Computed values

Compound & Symmetry & System & Theory & Remark & Result \\
\hline
TiPtSi$_2$ & Pmn2$_1$, No. 31 & (100) slab, 6.1 Å slab & DFT (LDA) & - & average DOS within approximately ±0.2 eV of the Fermi level 0.628 states/eV per atom \\
BN & - & germanium substituting for boron in a sheet, site fraction 1/16 & HSE06@PBE & - & calculated maximum gap around the Fermi energy 2.717 eV; calculated electronic gap between occupied and empty levels 2.026 eV; net magnetic moment of the simulation cell (spin only) 1 Bohr magnetons; maximum site-projected spin moment 0.180 Bohr magnetons \\
ordered Ge$_{1.5}$Si$_{1.5}$N$_4$ & R3, No. 146 & neutral vacancy on the germanium sublattice, 28 atoms per supercell & mBJ & - & net magnetic moment of the simulation cell (spin only) 4 Bohr magnetons; maximum site-projected spin moment 0.593 Bohr magnetons \\
Ga2TeSe & - & sheet & DFT-r2SCAN & - & ionisation energy 5.77 eV \\
ordered SnS$_{0.5}$Se$_{0.5}$ & Amm2, No. 38 & isolated sheet, 1L nanosheet & rev-vdW-DF2 & doubtful & directionally averaged hole effective mass (harmonic mean) 0.143 m_0 \\
Si$_3$P$_4$ & I-43d, No. 220 & neutral vacancy on the silicon sublattice, 28 atoms per supercell & DFT-PBEsol & doubtful: the average over energy may be far from the value at the Fermi level itself, and can even change the other way & average DOS within approximately ±0.4 eV of the Fermi level 0.308 states/eV per atom \\
SnSi$_2$CGe$_2$ & P3m1, No. 156 & gallium substituting for tin (4-fold site), site fraction 1/6 & PBE0 & doubtful & net magnetic moment of the simulation cell (spin only) 0.500 Bohr magnetons; maximum site-projected spin moment 0.065 Bohr magnetons \\
ε-InSe & P-6m2 & sheet, 2 layers & rSCAN & - & electron band mass 0.17 m_0 \\
Ga$_6$PAs$_5$ & Cm, No. 8 & (010) slab, 18.2 Å slab & HSE06@PBE & - & calculated band gap 1.46 eV \\
ordered Sn$_{0.5}$Ge$_{0.125}$Si$_{0.375}$ & Pmm2, No. 25 & - & SevenNet-l3i5+D3(BJ) (machine-learned potential) & - & G$_H$ 22.42 GPa; isotropic Young's modulus in the Voigt–Reuss–Hill (VRH) scheme 60.02 GPa; Hill-averaged Poisson ratio 0.339; Vickers hardness (empirical model) 3.385 GPa \\
CrCl$_3$ & P3$_2$12, No. 153 & isolated sheet, 1L nanosheet & DFT (LDA) & - & ionisation energy 6.55 eV \\
half-Heusler VCoSb & - & neutral vacancy on the antimony sublattice, 24 atoms per supercell, pure elements as reference & DFT-PBEsol & - & E$_{form}$ 3.33 eV \\